DFT results

detailed balance with unit sticking on optB88-vdW//rev-vdW-DF2 gives SiH4 adsorbed on the Co(0001) surface (remark: the same calculation in rev-vdW-DF2 missed its lab check on binding energies; some starts fell apart, so it may be short-lived) a log10(k_des/s⁻¹) at 200 °C of -3.0, a log10(k_des/s⁻¹) at 300 °C of 0.1 and a log10(k_des/s⁻¹) at 400 °C of 2.2. detailed balance with unit sticking on r²SCAN+rVV10//rev-vdW-DF2 predicts that CO adsorbed on the W(110) surface (remark: the same calculation in rev-vdW-DF2 missed its lab check on binding energies) has a log10(k_des/s⁻¹) at 200 °C of -8.1, a log10(k_des/s⁻¹) at 300 °C of -3.9 and a log10(k_des/s⁻¹) at 400 °C of -1.0. detailed balance with unit sticking on r²SCAN+rVV10//rev-vdW-DF2 predicts that C2H2 adsorbed on the (010) surface of ScSi with mixed Sc/Si termination (lattice parameters c < a < b) (remark: the same calculation in rev-vdW-DF2 missed its lab check on binding energies; the program warned about an electronic state) has a log10(k_des/s⁻¹) at 200 °C of -6.0, a log10(k_des/s⁻¹) at 300 °C of -2.0 and a log10(k_des/s⁻¹) at 400 °C of 0.8. detailed balance with unit sticking on optB88-vdW//rev-vdW-DF2 gives CHCCCH adsorbed on the Mo(321) surface (remark: the same calculation in rev-vdW-DF2 missed its lab check on binding energies) a log10(k_des/s⁻¹) at 200 °C of -39.1, a log10(k_des/s⁻¹) at 300 °C of -29.1 and a log10(k_des/s⁻¹) at 400 °C of -22.1. detailed balance with unit sticking on rev-vdW-DF2 gives Hhfac adsorbed on Ir(111) (Hhfac: hexafluoroacetylacetone (enol)) (remark: this method missed its lab check on binding energies) a log10(k_des/s⁻¹) at 200 °C of 1.7, a log10(k_des/s⁻¹) at 300 °C of 4.8 and a log10(k_des/s⁻¹) at 400 °C of 7.0. detailed balance with unit sticking on r²SCAN+rVV10//rev-vdW-DF2 gives Al(CH3)Cl2/RuAl(100) (Al-terminated) (remark: the same calculation in rev-vdW-DF2 missed its lab check on binding energies) a log10(k_des/s⁻¹) at 200 °C of -6.1, a log10(k_des/s⁻¹) at 300 °C of -2.0 and a log10(k_des/s⁻¹) at 400 °C of 0.9. detailed balance with unit sticking on optB88-vdW//rev-vdW-DF2 predicts that Al(CH3)2Cl adsorbed on the Al/Ir-terminated IrAl(110) surface (remark: the same calculation in rev-vdW-DF2 missed its lab check on binding energies) has a log10(k_des/s⁻¹) at 200 °C of -0.6, a log10(k_des/s⁻¹) at 300 °C of 2.7 and a log10(k_des/s⁻¹) at 400 °C of 4.9. detailed balance with unit sticking on optB88-vdW//rev-vdW-DF2 predicts that AlI adsorbed on Cu(111) (remark: the same calculation in rev-vdW-DF2 missed its lab check on binding energies) has a log10(k_des/s⁻¹) at 200 °C of -6.5, a log10(k_des/s⁻¹) at 300 °C of -2.6 and a log10(k_des/s⁻¹) at 400 °C of 0.1.